Computed values

RbScNiN2 in P-4m2
functional: DFT (PBE)
density: 3.825 g/cm3
mean nearest-neighbour distance: 2.274 angstrom
a: 3.873 angstrom
c-axis lattice parameter: 6.286 angstrom
Ni-site bond length averaged over the 4 nearest neighbours: 2.068 angstrom

defect stannite ZnIn2Se4
functional: r2SCAN meta-GGA
density: 5.258 g/cm3
mean nearest-neighbour distance: 2.510 angstrom
a: 5.809 angstrom
c-axis lattice parameter: 11.44 angstrom
min. NN distance for In: 2.607 angstrom
measured: a = 5.71, c = 11.449 Å (defect zincblende, MgIn2Te4 type); ZnIn2Se4 (defect chalcopyrite, I-4): density = 5.44 g/cm³

AgCuSn8 in C222
functional: DFT (PBE)
density: 7.277 g/cm3
mean nearest-neighbour distance: 2.817 angstrom
c-axis lattice parameter: 6.554 angstrom
Ag-site bond length averaged over the 8 nearest neighbours: 2.945 angstrom

Ni2B in I4/mcm
functional: DFT-LDA
density: 8.568 g/cm3
mean nearest-neighbour distance: 2.091 angstrom
a: 4.878 angstrom
c-axis lattice parameter: 4.176 angstrom
Ni-site bond length averaged over the 15 nearest neighbours: 2.422 angstrom
measured: density = 7.9 g/cm³ (298 K), a = 4.99, c = 4.244 Å (CuAl2 type)

SrSnS3 in P6_3mc
functional: r2SCAN meta-GGA
density: 3.863 g/cm3
mean nearest-neighbour distance: 2.633 angstrom
a: 6.866 angstrom
c-axis lattice parameter: 6.371 angstrom
S-site bond length averaged over the 2 nearest neighbours: 2.545 angstrom

LaLuAl2O6 in R32
functional: DFT (PBEsol)
density: 7.416 g/cm3
mean nearest-neighbour distance: 1.976 angstrom
a: 5.297 angstrom
c-axis lattice parameter: 12.82 angstrom
Lu-site bond length averaged over the 3 nearest neighbours: 2.226 angstrom

YSc2N3 in C2/m, C2/m-ordered, unlike-pair fraction 44%
functional: DFT (PBE)
density: 4.882 g/cm3
mean nearest-neighbour distance: 2.289 angstrom
a: 17.06 angstrom
unit cell dimension b: 3.284 angstrom
c-axis lattice parameter: 5.689 angstrom
angle β between the conventional lattice vectors a and c: 109.5 °

Mg4SnS3Te2 in I4mm
functional: DFT-LDA
density: 4.344 g/cm3
mean nearest-neighbour distance: 2.603 angstrom
a: 3.948 angstrom
c-axis lattice parameter: 27.83 angstrom
Mg-site bond length averaged over the 6 nearest neighbours: 2.791 angstrom

Rb3CsCl3I in Pm-3m, +2% strain applied along the [110] axis
functional: DFT (PBE)
density: 2.942 g/cm3
mean nearest-neighbour distance: 3.514 angstrom
shortest Cl nearest-neighbour distance: 3.514 angstrom
maximum first-shell bond length around chlorine: 3.536 angstrom
average Poisson strain: -0.641 %

TiNb7N8 in Pmmm
functional: DFT (PBEsol)
density: 8.124 g/cm3
mean nearest-neighbour distance: 2.158 angstrom
a: 3.080 angstrom
unit cell dimension b: 6.180 angstrom
c-axis lattice parameter: 8.700 angstrom
Ti-site bond length averaged over the 6 nearest neighbours: 2.136 angstrom

Nb2WMoSi8 in Cmm2
functional: r2SCAN meta-GGA
density: 6.824 g/cm3
mean nearest-neighbour distance: 2.633 angstrom
a: 4.592 angstrom
unit cell dimension b: 7.984 angstrom
c-axis lattice parameter: 9.163 angstrom
Nb-site bond length averaged over the 10 nearest neighbours: 2.659 angstrom

ZrSnO4 in P2_1
functional: DFT (PBE)
density: 2.684 g/cm3
mean nearest-neighbour distance: 1.953 angstrom
a: 6.419 angstrom
unit cell dimension b: 6.049 angstrom
c-axis lattice parameter: 8.727 angstrom
angle β between the conventional lattice vectors a and c: 90.00 °

HgInGaS4 in Aem2
functional: DFT (PBEsol)
density: 5.210 g/cm3
mean nearest-neighbour distance: 2.359 angstrom
a: 7.733 angstrom
unit cell dimension b: 7.622 angstrom
c-axis lattice parameter: 11.10 angstrom
S-site bond length averaged over the 3 nearest neighbours: 2.444 angstrom

RuRhCo2 in P4/mmm
functional: DFT (PBEsol)
density: 11.26 g/cm3
mean nearest-neighbour distance: 2.546 angstrom
a: 3.663 angstrom
c-axis lattice parameter: 3.537 angstrom
Co-site bond length averaged over the 8 nearest neighbours: 2.546 angstrom

LiMn2S4 in Fd-3m, -2.25% strain applied along the [110] axis
functional: DFT (PBE)
density: 3.434 g/cm3
mean nearest-neighbour distance: 2.335 angstrom
shortest S nearest-neighbour distance: 2.331 angstrom
maximum first-shell bond length around sulfur: 2.351 angstrom
average Poisson strain: 0.688 %

Ta3Ge2Si4 in Fmm2
functional: r2SCAN meta-GGA
density: 9.816 g/cm3
mean nearest-neighbour distance: 2.691 angstrom
a: 4.679 angstrom
unit cell dimension b: 14.02 angstrom
c-axis lattice parameter: 8.259 angstrom
Ta-site bond length averaged over the 10 nearest neighbours: 2.721 angstrom

Hf4WC5 in R-3m
functional: DFT (PBE)
density: 13.16 g/cm3
mean nearest-neighbour distance: 2.280 angstrom
a: 3.244 angstrom
c-axis lattice parameter: 39.78 angstrom
Hf-site bond length averaged over the 6 nearest neighbours: 2.312 angstrom

Na2PdI6 in I4/mmm
functional: r2SCAN meta-GGA
density: 4.544 g/cm3
mean nearest-neighbour distance: 2.968 angstrom
a: 8.710 angstrom
c-axis lattice parameter: 8.803 angstrom
Na-site bond length averaged over the 8 nearest neighbours: 3.809 angstrom

Zn4PTe2Br in Pmm2
functional: DFT (PBE)
density: 4.760 g/cm3
mean nearest-neighbour distance: 2.459 angstrom
a: 4.215 angstrom
unit cell dimension b: 8.724 angstrom
c-axis lattice parameter: 5.954 angstrom
average distance from the Zn site to its first coordination shell: 2.471 angstrom

AgBiS2 in P3m1
functional: rev-vdW-DF2
density: 5.686 g/cm3
mean nearest-neighbour distance: 2.558 angstrom
a: 4.619 angstrom
c-axis lattice parameter: 6.022 angstrom
Ag-site bond length averaged over the 3 nearest neighbours: 2.663 angstrom
measured: AgBiS2 (matildite, P-3m1): density = 6.9 g/cm³ (measured density)

bcc Ru
functional: DFT (PBEsol)
density: 12.22 g/cm3
mean nearest-neighbour distance: 2.613 angstrom
a: 3.017 angstrom
min. NN distance for Ru: 2.613 angstrom
measured: Ru (hexagonal, P63/mmc): density = 12.41 g/cm³ (293 K)

VHfS4 in P2/m
functional: PBE+D3(BJ)
density: 5.258 g/cm3
mean nearest-neighbour distance: 2.412 angstrom
a: 5.589 angstrom
unit cell dimension b: 3.410 angstrom
c-axis lattice parameter: 5.926 angstrom
angle β between the conventional lattice vectors a and c: 90.13 °

SrAl2PbO6 in P4/mmm
functional: DFT (PBEsol)
density: 6.882 g/cm3
mean nearest-neighbour distance: 2.036 angstrom
a: 3.781 angstrom
c-axis lattice parameter: 7.505 angstrom
Pb-site bond length averaged over the 12 nearest neighbours: 2.639 angstrom

KScHg2F8 in Cm
functional: DFT (PBE)
density: 4.006 g/cm3
mean nearest-neighbour distance: 2.128 angstrom
a: 19.25 angstrom
unit cell dimension b: 4.086 angstrom
c-axis lattice parameter: 6.923 angstrom
angle β between the conventional lattice vectors a and c: 104.1 °

SbB5N6 in Amm2
functional: PBE+D3(BJ)
density: 3.429 g/cm3
mean nearest-neighbour distance: 1.528 angstrom
a: 6.613 angstrom
unit cell dimension b: 8.119 angstrom
c-axis lattice parameter: 4.688 angstrom
Sb-site bond length averaged over the 3 nearest neighbours: 2.079 angstrom

Sb2Se3 in Immm
functional: DFT (PBEsol)
density: 6.384 g/cm3
mean nearest-neighbour distance: 2.859 angstrom
a: 3.891 angstrom
unit cell dimension b: 5.817 angstrom
c-axis lattice parameter: 22.09 angstrom
Se-site bond length averaged over the 6 nearest neighbours: 2.939 angstrom
measured: Sb2Se3 (orthorhombic, Pnma): density = 5.81 g/cm³

Mg3Ag in P6_3/mmc
functional: DFT (PBE)
density: 3.719 g/cm3
mean nearest-neighbour distance: 3.007 angstrom
a: 6.156 angstrom
c-axis lattice parameter: 4.919 angstrom
Ag-site bond length averaged over the 12 nearest neighbours: 3.044 angstrom
measured: a = 4.88, c = 7.79 Å

AuIn2 in I4/mmm
functional: DFT (PBE)
density: 9.915 g/cm3
mean nearest-neighbour distance: 3.031 angstrom
a: 3.350 angstrom
c-axis lattice parameter: 12.73 angstrom
Au-site bond length averaged over the 12 nearest neighbours: 3.137 angstrom
measured: AuIn2 (Fm-3m): density = 10.3 g/cm³

GeSc4Te7 in P-3m1
functional: rev-vdW-DF2
density: 5.429 g/cm3
mean nearest-neighbour distance: 2.887 angstrom
a: 4.129 angstrom
Sc-site bond length averaged over the 6 nearest neighbours: 2.942 angstrom

zinc blende ZnS in F-43m
functional: DFT (PBEsol)
density: 4.213 g/cm3
mean nearest-neighbour distance: 2.319 angstrom
a: 5.356 angstrom
min. NN distance for Zn: 2.319 angstrom
measured: density = 4.087 g/cm³ (cubic (-43m), single crystal), a = 5.409 Å (zincblende, pure end member of linear composition fit)

MnSb2Se4 in C2/m, ↑↓↑↓ spin stacking of (001) planes
functional: rVV10
density: 5.445 g/cm3
mean nearest-neighbour distance: 2.687 angstrom

ReFeAs in P-62m
functional: DFT (PBE)
density: 13.30 g/cm3
mean nearest-neighbour distance: 2.334 angstrom
a: 5.914 angstrom
c-axis lattice parameter: 3.919 angstrom
Re-site bond length averaged over the 11 nearest neighbours: 2.745 angstrom